Calculated properties

Formula  Space group  Method  Remark  Result
monoclinic Al16 Ga7 In8 O48 Ru1  C2  DFT-r2SCAN  the magnetic order is undecided  largest atomic magnetic moment 0.61 Bohr magnetons; magnetisation μ_0M 0.01 T; energy of the lowest non-ferromagnetic order relative to the ferromagnetic state 0.0 meV per magnetic atom
triclinic Cd1 Mg1 Mn1 O12 Ti4 Zn1  P1  r²SCAN+U  -  largest atomic magnetic moment 4.16 Bohr magnetons; magnetisation μ_0M 0.00 T; energy of the lowest non-ferromagnetic order relative to the ferromagnetic state -1 meV per magnetic atom
tetragonal Mo1 Pd7  I4/mmm  DFT-r2SCAN  the magnetic order is undecided  largest atomic magnetic moment 0.54 Bohr magnetons; magnetisation μ_0M 0.00 T; absolute spin polarisation at the Fermi level 0.00 %; energy of the lowest non-ferromagnetic order relative to the ferromagnetic state -2 meV per magnetic atom
Sc12ZrAl3  P4/mmm  DFT-r2SCAN  -  largest atomic magnetic moment 0.52 Bohr magnetons; magnetisation μ_0M 0.07 T; absolute spin polarisation at the Fermi level 10 %
cubic Mn1 Os1 Ta2  Fm-3m  DFT-r2SCAN  -  largest atomic magnetic moment 1.29 Bohr magnetons; magnetisation μ_0M 0.00 T; absolute spin polarisation at the Fermi level 0.00 %; energy of the lowest non-ferromagnetic order relative to the ferromagnetic state -27 meV per magnetic atom
orthorhombic Ga2 Gd1 Ni1  Cmcm  DFT-r2SCAN  -  largest atomic magnetic moment 7.10 Bohr magnetons; magnetisation μ_0M 1.21 T; absolute spin polarisation at the Fermi level 25 %; energy of the lowest non-ferromagnetic order relative to the ferromagnetic state 9 meV per magnetic atom
tetragonal Al3 Fe1 Mn2  P4/mmm  DFT-r2SCAN  the magnetic order is undecided  largest atomic magnetic moment 2.83 Bohr magnetons; magnetisation μ_0M 0.44 T; absolute spin polarisation at the Fermi level 7 %; energy of the lowest non-ferromagnetic order relative to the ferromagnetic state -39 meV per magnetic atom
MnFeCo2  Fm-3m  DFT-r2SCAN  -  largest atomic magnetic moment 3.15 Bohr magnetons; magnetisation μ_0M 2.31 T; absolute spin polarisation at the Fermi level 21 %; energy of the lowest non-ferromagnetic order relative to the ferromagnetic state 244 meV per magnetic atom